First-principles data

With HSE06-D3(BJ)//r2SCAN+rVV10, we obtain for the etch step CHF3(g) → CF2 (near the surface, with no covalent bond to it) + F (on 2 Zr) + H (on 1 O) (CHF3 breaking its C-F bond) on ZrO2(001) (monoclinic phase, bare surface) (1.07 nm² cell) (remark: not checked against measurements; other bonds change too; the surface is metastable, as it has a lower form) an activation barrier (from the adsorbed state) of 0.86 eV, a transition-state energy (relative to the separated reactants) of 0.37 eV, a reverse barrier of 0.62 eV and an overall barrier (largest rise from any state to a later one) of 0.86 eV.
With HSE06-D3(BJ)//r2SCAN+rVV10 with a ωB97M-V cluster correction, we obtain for the reaction Si-H* + AlMeCl2 → Si-AlCl2* + CH4 (ligand exchange on a hydrogen-ended surface) on Si(100)-(2×1), with one H on each dimer atom (1.18 nm² cell) (remark: not checked against measurements) an activation barrier (from the adsorbed state) of 1.66 eV, a transition-state energy (relative to the separated reactants) of 0.93 eV, a reverse barrier (from the adsorbed products) of 1.73 eV and an overall barrier (largest rise from any state to a later one, desorption included) of 1.66 eV.
With r2SCAN+rVV10, we obtain for the ligand transfer F* + ZrCl4 → Cl* + ZrFCl3, which hands Cl to a top Si atom (originally bonded to 3 O and 1 F) on α-cristobalite SiO2(101) at a surface fluorine density of 4.9 nm⁻² (1.63 nm² cell) (remark: this method missed its lab check on barriers; a higher saddle may lie on the way) an activation barrier (from the adsorbed state) of 0.98 eV, a transition-state energy (relative to the separated reactants) of 0.50 eV, a reverse barrier (from the adsorbed products) of 0.68 eV and an overall barrier (largest rise from any state to a later one, desorption included) of 0.98 eV.
With rev-vdW-DF2//r2SCAN+rVV10, we obtain for the ligand transfer F* + Al(C2H5)3 → C2H5* + AlF(C2H5)2, which hands C2H5 to a top Al atom (originally bonded to 6 F) on α-AlF3(01-12) at its sixfold site (1.92 nm² cell) (remark: r2SCAN+rVV10 missed its lab check on barriers; a higher saddle may lie on the way; a lower path may exist) an activation barrier (from the adsorbed state) of 1.18 eV, a transition-state energy (relative to the separated reactants) of -0.42 eV and a reverse barrier (from the adsorbed products) of 0.77 eV.
With r2SCAN+rVV10, we obtain for the etch step *GaCl + HCl(g) → *GaCl-Cl + H (on 1 As), where Cl is shared with Ga (HCl splitting its H-Cl bond; once the site has reacted with 1 HCl) on bare (110) surface of GaAs (1.35 nm² cell) (remark: not checked against measurements; a barrierless path may exist; a higher saddle may lie on the way; a lower path may exist; the molecule first splits at other atoms; the saddle covers only a later part of the step) an activation barrier (from the start of the path) of 1.03 eV and a transition-state energy (relative to the separated reactants) of -0.21 eV.
Calculations on the etch step (*Ge)GeHCl2 + HCl(g) → *GeH + GeHCl3(g) (HCl breaking the last Ge-Ge back bond) on H-terminated Ge(111) (one H per surface Ge atom) (1.25 nm² cell) with r2SCAN+rVV10 (remark: this method missed its lab check on barriers; a lower path may exist) yield an activation barrier (from the adsorbed state) of 1.88 eV, a transition-state energy (relative to the separated reactants) of 1.64 eV and a reverse barrier (from the adsorbed products) of 1.79 eV.
Calculations on the etch step (*N)(*O)2Si(NH2) + H2O(g) → (*O)2Si(NH2)(OH) + *NH (H2O breaking the Si-N back bond) on a-Si2N2O slab carrying 1.7 NH2, 3.4 OH and 3.4 NH per nm² of surface (at the Si that starts bonded to O at 1.63, O at 1.64, N at 1.71 and N at 1.72 Å, whose 1.72 Å bond breaks, 1.18 nm² cell) with RPBE//r2SCAN+rVV10 (remark: r2SCAN+rVV10 missed its lab check on barriers; a higher saddle may lie on the way; its edge-sharing tetrahedra may be unusually reactive; one patch of a glass that a learned potential made; one site of one small amorphous model; the surface is metastable, as it has a lower form) yield an activation barrier (from the adsorbed state) of 1.49 eV, a transition-state energy (relative to the separated reactants) of 1.20 eV and a reverse barrier of 0.66 eV.
With HSE06-D3(BJ)//r2SCAN+rVV10, we obtain for the reaction TiCl3* → TiCl2* + Cl* (further dissociation; following TiCl4 → TiCl3* + Cl*; the grafted Ti is bonded to two O of the surface) on unpassivated monoclinic HfO2(-111) surface (1.31 nm² cell) (remark: not checked against measurements) an activation barrier of 0.07 eV and a reverse barrier of 0.20 eV.
With RPBE//r2SCAN+rVV10, we obtain for the ligand transfer F* + SiHCl(CH3)2 → Cl* + SiHF(CH3)2, which hands Cl to a top In atom (originally bonded to 3 O and 3 F) on fluorinated bixbyite In2O3(111) with 3.4 F/nm² (1.78 nm² cell) (remark: r2SCAN+rVV10 missed its lab check on barriers; the reagent may bind far more strongly at the surface's O) an activation barrier (from the adsorbed state) of 1.05 eV and an overall barrier (largest rise from any state to a later one, desorption included) of 1.42 eV.
Calculations on the reaction N-H* + TiBr4 → N-TiBr3* + HBr (first ligand exchange) on β-Si3N4(0001) functionalized with 6.0 NH2 and 6.0 NH per square nanometer (1.50 nm² cell) with rev-vdW-DF2//r2SCAN+rVV10 (remark: r2SCAN+rVV10 missed its lab check on barriers; a lower path may exist) yield an activation barrier (from an intermediate) of 0.81 eV, a transition-state energy (relative to the separated reactants) of 0.05 eV, a reverse barrier (from an intermediate) of 0.18 eV and an overall barrier (largest rise from any state to a later one, desorption included) of 0.81 eV.
With PBE0-D3(BJ) on r2SCAN+rVV10 geometries, we obtain for the reaction Si-O + HF → Si-F + H-O of one molecule with one Si-O bond in vitreous Y2Si2O7 (at one 1.57 Å bond picked for a low transition state, with the attacked Si bonded to 4 O, and the leaving O to 1 Si and 2 Y at angles of 125° and 140° to the bond) (remark: barely checked against measurements; a learned potential made the glass; other bonds change too; probably about 0.2 eV too low, to judge by coupled cluster on molecules; the search is unsure in glasses with a metal; the highest of 2 saddles; includes the molecule's move from another atom, where it may react more easily; the attacked bond doesn't fully break) an activation barrier (from the molecule's lowest state beside the bond) of 0.22 eV.
Calculations on the reaction Si-O + HF → Si-F + H-O of one molecule with one Si-O bond in vitreous Na2Si2O5 (mean over 3 typical bonds) with PBE0-D3(BJ) on r2SCAN+rVV10 geometries (remark: barely checked against measurements; a learned potential made the glass; probably about 0.2 eV too low, to judge by coupled cluster on molecules; the search is unsure in glasses with a metal; includes the molecule's move from another atom, where it may react more easily; at some sites a higher saddle may lie on the way) yield an activation barrier (from the molecule's lowest state beside the bond) of 1.53 eV.
Calculations on the reaction Si-N + H2 → Si-H + H-N of one molecule with one Si-N bond in non-crystalline SiCN hydrogenated to 21 at.% H (cell formula Si46N32C26H28) (at the bond with the lowest transition state found) with r2SCAN+rVV10 (remark: barely checked against measurements; the glass is a bond-switching model; this glass's gap and easiest reactions may be those of defects; probably about 0.2 eV too low, to judge by coupled cluster on molecules) yield an activation barrier (from the molecule's lowest state beside the bond) of 0.75 eV.
Calculations on the reaction OH* + H2O2 → OOH* + H2O (surface group's replacement) on amorphous InGaZnO4 with 6.9 OH per nm² (1.16 nm² cell) with rev-vdW-DF2//r2SCAN+rVV10 (remark: not checked against measurements; a higher saddle may lie on the way; one patch of a glass that a learned potential made) yield an activation barrier (from the adsorbed state) of 0.58 eV, a transition-state energy (relative to the separated reactants) of -0.53 eV, a reverse barrier (from the adsorbed products) of 0.27 eV and an overall barrier (largest rise from any state to a later one, desorption included) of 1.09 eV.
With ωB97M-V//r2SCAN+rVV10, we obtain for the etch step CH3F(g) → CH3 (on 1 O) + F (on 1 Ti), with the surface's Ti-O parted (CH3F breaking its C-F bond) on clean (001) surface of anatase TiO2 (1.28 nm² cell) (remark: not checked against measurements; a higher saddle may lie on the way; the saddle covers only a later part of the step; the surface is metastable, as it has a lower form) an activation barrier (from the adsorbed state) of 1.43 eV and a transition-state energy (relative to the separated reactants) of 0.67 eV.
Calculations on the reaction NH2* + aniline → NHPh* + NH3 (surface group's replacement) on GaN(10-10) with full NH2 coverage of the surface Ga sites and full H coverage of the surface N sites (one per site) (0.99 nm² cell) with RPBE//r2SCAN+rVV10 (remark: not checked against measurements) yield an activation barrier (largest rise from a minimum to a saddle) of 2.08 eV and a reverse barrier (largest rise from a minimum to a saddle) of 1.82 eV.
With HSE06-D3(BJ)//r2SCAN+rVV10, we obtain for the etch step CF4(g) → CF3 (on 1 C) + F (on 1 C) (CF4 breaking its C-F bond) on bare diamond(100) with symmetric dimers (2×1) (1.01 nm² cell) (remark: not checked against measurements; r2SCAN+rVV10's magnetism here may be an artefact) an activation barrier (from the adsorbed state) of 2.31 eV, a transition-state energy (relative to the separated reactants) of 2.17 eV, a reverse barrier of 4.26 eV and an overall barrier (largest rise from any state to a later one) of 2.31 eV.
Calculations on the reaction O-H* + In(NMe2)3 → O-In(NMe2)2* + HNMe2 (first ligand exchange) on hydroxylated wurtzite ZnO(0001), with 5.6 bridging OH per nm² (1.08 nm² cell) with RPBE//r2SCAN+rVV10 (remark: r2SCAN+rVV10 missed its lab check on barriers; a more strongly bound state lies off this path; the polar slab has an unscreened field) yield an activation barrier (from the adsorbed state) of -0.25 eV and an overall barrier (largest rise from any state to a later one, desorption included) of 0.00 eV.
Calculations on the etch step *SH + *SH → *S + H2S(g) (H2S forming from SH and a neighbouring SH; once the site has reacted with 2 HF) on clean zincblende ZnS(110) (1.22 nm² cell) with ωB97M-V//r2SCAN+rVV10 (remark: not checked against measurements; a higher saddle may lie on the way; a lower path may exist; the initial surface may have a lower form; the saddle covers only a later part of the step; the saddle may be that of another motion) yield an activation barrier (from the start of the path) of 1.56 eV.
With RPBE//r2SCAN+rVV10, we obtain for the reaction N2H4(g) → N2H3* + H* (dissociative adsorption; N2H3 goes to the In atom and H to the N atom) at two bonded surface atoms (bare In and bare N) on bare InN(10-10) (1.61 nm² cell) (remark: r2SCAN+rVV10 missed its lab check on barriers) an activation barrier (from the adsorbed state) of 0.64 eV, a transition-state energy (relative to the separated reactants) of -0.39 eV and a reverse barrier of 1.54 eV.
With r2SCAN+rVV10, we obtain for the reaction O-H* + O-Ti(NMe2)3* → (O)2Ti(NMe2)2* + HNMe2 (later ligand exchange; following O-H* + Ti(NMe2)4 → O-Ti(NMe2)3* + HNMe2; the grafted Ti is bonded to one O and one OH of the surface) on hydroxyl-terminated hexagonal La2O3(0001) with a surface OH density of 10.0 nm⁻² (1.20 nm² cell) (remark: this method missed its lab check on barriers) an activation barrier of 0.18 eV and a reverse barrier (from the adsorbed products) of 0.12 eV.
Calculations on the reaction C2H5* + H* → C2H6(g) (recombinative desorption) at two top atoms that face each other across a trough (In-C2H5 and Sb-H) on otherwise clean (110)-oriented InSb surface (1.80 nm² cell) with ωB97M-V//r2SCAN+rVV10 (remark: r2SCAN+rVV10 missed its lab check on barriers) yield an activation barrier of 1.17 eV and a reverse barrier (from the adsorbed products) of 2.49 eV.
Calculations on the reaction SiH4(g) + H* → SiH3* + H2(g) (exchange with a surface group; the molecule's Si atom gives one of its own H atoms to the leaving group, and takes the surface's) at a surface Sn atom next to Ge on Ge(001)-(2×1):H (2.56 nm² cell) with RPBE//r2SCAN+rVV10 (remark: not checked against measurements; a lower path may exist) yield an activation barrier (from the adsorbed state) of 2.20 eV, a transition-state energy (relative to the separated reactants) of 2.36 eV, a reverse barrier (from the adsorbed products) of 2.53 eV and an overall barrier (largest rise from any state to a later one, desorption included) of 2.36 eV.
With rev-vdW-DF2//r2SCAN+rVV10, we obtain for the ligand transfer F* + Sn(acac)2 → acac* + SnF(acac), which hands acac to a top Al atom (originally bonded to 2 O and 2 F) on fluorinated alpha-Al2O3(0001), 10.2 F/nm² (1.37 nm² cell) (remark: r2SCAN+rVV10 missed its lab check on barriers; a lower path may exist; the saddle covers only part of the step; the saddle may be that of another motion; the starting site has a lower form) an activation barrier (from the adsorbed state) of 0.14 eV, a transition-state energy (relative to the separated reactants) of -0.23 eV and a reverse barrier (from the adsorbed products) of 1.82 eV.